DFT results

compound; case; method; result
gas-phase protolysis Ni(tmeda)Cl2 + (CH3)2NNH2 → Ni(CH3N(CH3)NH)(tmeda)Cl + HCl; tmeda: tetramethylethylenediamine; ωB97X-D3(BJ); "Ni–Cl bond distance (reacting bond, first reactant) 2.21 Å; Mayer bond order (MBO) of the reactive Ni–Cl bond in the first reactant 0.83; Ni Hirshfeld charge (first reactant) 0.28 e; separation between the H and N atoms of the second reactant's reacting bond 1.01 Å; Mayer bond order of the second reactant's reacting hydrogen–nitrogen bond 0.99"
saddle point for the gas-phase NiCl2 + PH3 → Ni(PH2)Cl + HCl protonolysis reaction; reaction path with spin multiplicity 3; ωB97X-D3(BJ); "Ni···Cl separation in the bond undergoing cleavage 2.41 Å; Mayer bond order for the Ni-Cl bond being cleaved 0.46; H···P separation in the bond undergoing cleavage 1.86 Å; Mayer bond order for the H-P bond being cleaved 0.33; distance between the Ni and P atoms of the bond being made 2.31 Å; Mayer bond order between the bond-forming Ni and P atoms 0.85"